Computed values

[r²SCAN] Li2PdPt [R3m, rhombohedral]: ρ_calc = 9.60 g/cm3, decomposition energy (negative if stable) = 4 meV per atom, cohesive energy Ec = 3.76 eV atom⁻¹, electronic DOS g(EF) = 0.29 per eV per atom
[HSE06] Ni2V4O9 [P-3c1]: V/N = 9.9 A^3/atom
[HSE06] copper vanadium telluride (Cu3VTe4) [P-43m, cubic]: computed Eg = 1.25 eV
[r²SCAN] BaNi2Al9 [P6/mmm]: ρ_calc = 3.87 g/cm3, decomposition energy (negative if stable) = -10 meV per atom, cohesive energy Ec = 4.04 eV atom⁻¹, electronic DOS g(EF) = 0.33 per eV per atom; vs lab value: density = 3.8 g/cm³ (single crystal, measured density)
[r²SCAN] Y2Ge2O7 [P21/c]: computed Eg = 4.60 eV
[r²SCAN] ZrNiBC [P4/nmm, tetragonal], (110) slab, spin-unpolarized: workfunction = 3.78 eV
[r²SCAN] NdScSn [I4/mmm, tetragonal] (remark: 4f moments left out): magnetization M = 0.33 μ_B/atom
[r²SCAN] L21 ScPd2Al, (110) slab: workfunction = 4.01 eV